Calculated properties

| Crystal | Symmetry | Case | Method | Remark | Result |
|---|---|---|---|---|---|
| B adlayer on the Ru(101̄5) surface | - | supercell area of 1.35 nm² | rev-vdW-DF2 | - | work function (0.7 per nm²) 4.93 eV; mean Bader charge per adsorbate (0.7 per nm²) -0.12 e; work function (3.0 per nm²) 5.07 eV; mean Bader charge per adsorbate (3.0 per nm²) 0.01 e |
| an adlayer of AlCl on Rh(211) | - | 1.07 nm² cell | rev-vdW-DF2 | at best metastable in rev-vdW-DF2 | work function (5.6 per nm²) 5.58 eV; mean Bader charge per adsorbate (5.6 per nm²) 1.15 e; work function (14.1 per nm²) 5.52 eV; mean Bader charge per adsorbate (14.1 per nm²) 1.15 e |
| initially unpassivated molybdenum (110) surface with hydrogen adsorbed to an areal density of 28.6 atoms/nm² | - | 0.84 nm² supercell | r2SCAN+rVV10 | a rebuilt layer, which a real surface needn't reach; this method missed its lab check on level shifts | work function 5.12 eV; change in work function from the unmodified surface 0.46 eV |
| initially unpassivated iridium (111) surface with bromine adsorbed to an areal density of 1.3 atoms/nm² | - | 0.76 nm² supercell | r2SCAN+rVV10 | this method missed its lab check on level shifts | work function 5.21 eV; change in work function from the unmodified surface -0.44 eV |
| MoSi2 | I4/mmm | free-standing 1.17 nm thick (001) film, 9 atomic layers, both faces Si-terminated and cut 1.29 Å above the next Mo layer, with 9.7 Cl atoms/nm² adsorbed in an ordered layer on the top face | r²SCAN | this method missed its lab check on elements' work functions | work function (mean of the top and bottom faces) 4.96 eV |